First-principles data

Task: estimate the B2GP-PLYP-D3(BJ)//ωB97X-D3(BJ) result for the gas-phase dissociative electron attachment e⁻ + Zr(NCO)(NMe2)3 → Zr(NCO)(NMe2)2⁻ + NMe2 (remark: not checked against measurements).
Answer: thermodynamic threshold energy at 0 K 3.47 eV

Task: estimate the HSE06 hybrid DFT result for O vacancy with 2 added H atoms near the amorphous ZrO₂/amorphous Al₂O₃ interface (depth in a-Al₂O₃ = 0.1 Å, relative to interface 1) (remark: one site in one model; not checked against measurements).
Answer: E_B (positive = exothermic binding) from 2 atomic H, same charge +1 on both sides of the reaction 4.80 eV, E_B (positive = exothermic binding) from 2 atomic H, same charge 0 on both sides of the reaction 5.33 eV, E_B (positive = exothermic binding) from 2 atomic H, same charge -1 on both sides of the reaction 5.40 eV, E_B (positive = exothermic binding) from 2 atomic H, same charge -2 on both sides of the reaction 5.43 eV and energy released on binding 2 free H atoms, for E_F = E_CBM of amorphous ZrO₂ 5.40 eV